Computed values

compound; space group; case; theory; remark; volume per atom [A^3/atom]
Ga2HfMo5; P-4m2; -; r²SCAN; -; 15.7
F3IMn2; Cm; -; rVV10; not the ground state; 21.7
Hf3VC4; I4/mmm; -; GGA-PBEsol; -; 11.4
ZnCd3S4; P-43m; -; TPSS; -; 24.5
FeNb3; Fm-3m; -; MACE-MPA-0 (machine-learned potential); -; 16.2
ordered In0.5Al0.5N; R3m; +0.8% isotropic strain within the (10-10) plane; PET-OMat-S (machine-learned potential); -; 13.4
BaBi2S4; Cmcm; -; GGA-PBEsol; -; 26.7
Ag2CdSiSTe3; Cm; -; PBEsol+U; -; 28.0